First-principles data

Task: estimate the r2SCAN result for amorphous Al₂O₃ covered by crystalline Ta₃TiN₄, interfacial oxygen 7 nm⁻² (remark: a learned potential made the glass).
Answer: work function Φ of the detached electrode 6.447 eV

Task: estimate the r2SCAN+rVV10 result for β-MoTe₂(001)/trigonal BeF₂(10-11).
Answer: minimum distance across the interface d_min 3.09 Å and interface dipole (ID) -0.58 eV